Simulation summary

- thermal ALD of Ru on Ru(0001) from Ru(hfac)2(CO)2, then O2, then H2, doses: 10 Pa for 2 s then 100 Pa for 10 s then 100 Pa for 10 s, with 5 s purges, hfac: hexafluoroacetylacetonate: a mean-field microkinetic model on RPBE//rev-vdW-DF2 (worse than guessing on published processes) (remark: this model missed its lab check; the model has no sink for the precursor's carbon, so any that stays limits growth; no growth of Ru; that may be false, as this functional puts deposition too far uphill) net per-cycle Ru growth at 200 °C 0.00 atoms/nm², net per-cycle Ru growth at 300 °C 0.00 atoms/nm²